{"formula": "lutetium aluminum nitride (LuAlN2)", "sg": "No. 141", "xc": "HSE06@PBE", "calculated Eg [eV]": 2.38}
{"formula": "TiSiC2", "sg": "No. 156", "xc": "RPBE", "calculated Eg [eV]": 1.12}
{"formula": "NaBiSeTe", "sg": "P3m1", "xc": "HSE06@PBE", "calculated Eg [eV]": 1.11}
{"formula": "InGaAl2P4", "sg": "Pm", "case": "+1.5% uniaxial strain along [010], other dimensions held", "xc": "HSE06@PBE", "calculated Eg [eV]": 2.18}
{"formula": "SnSi2CGe2", "sg": "No. 156", "xc": "vdW-DF-C09", "calculated Eg [eV]": 0.00}
{"formula": "CsNaPdI2Br4", "sg": "I-4m2", "case": "at 3 GPa", "xc": "PBE", "remark": "doubtful: the gap is so narrow that the bands may be crossed or inverted", "calculated Eg [eV]": 0.03}
{"formula": "TaV3Si3Ge", "sg": "No. 25", "xc": "PBE", "calculated Eg [eV]": 0.00}
{"formula": "vacancy-ordered double perovskite cesium hexaiodostannate", "xc": "PBEsol+D3(BJ)", "calculated Eg [eV]": 0.20}
{"formula": "lanthanum lutetium scandium oxide (La4LuSc3O12)", "sg": "No. 2", "case": "[010], [100] shear strain component = +3%", "xc": "PBE0", "calculated Eg [eV]": 6.62}
{"formula": "InI (indium(I) iodide)", "sg": "No. 63", "xc": "r2SCAN", "calculated Eg [eV]": 1.53}
{"formula": "SnGeSe4", "case": "freestanding sheet", "xc": "PBE+D3", "calculated Eg [eV]": 0.27}
{"formula": "yttrium scandium indium nitride (Y2ScInN4)", "sg": "No. 119", "case": "+1.5% equibiaxial strain in (001)", "xc": "HSE06", "calculated Eg [eV]": 1.81}